Crystal & Space group & System & Functional & Result \\
\hline
V$_4$Cs$_2$O$_9$ & I$\bar{4}$2d, #122 & bands: r2scan & DFT-r2SCAN & frontier d-band width 0.98 eV; largest transfer integral within the frontier d-band manifold 0.253 eV; effective lattice dimensionality set by the strong intersite hopping amplitudes 0.00; on-site energy spread within the frontier d manifold 0.00 eV \\
Gd2CoGa3 & P6/mmm & - & DFT-r2SCAN & volumetric mass density 8.12 g/cm³; energy of cohesion 4.10 eV/atom; density of states at the Fermi level 0.512 per eV per atom \\